Calculated properties

SOGGA predicts that Al4SeS5 [P1] has a hole effective mass mh* harmonically averaged over directions of 1.345 m_e, a maximum phonon frequency at Γ (simulation cell) of 498.7 cm⁻¹ and a mixing energy relative to Al2Se3 and Al2S3 in the Cc structure of 3.047 meV atom⁻¹.

DFT (LDA) predicts that AlGaPBi [Cc] has a cell volume per atom of 24.6 Å3/atom.